[PBEsol] Pb2ZrSnSe6 [Cm], [100]–[010] shear strain: +1.5%: mean electron effective mass = 0.52 electron masses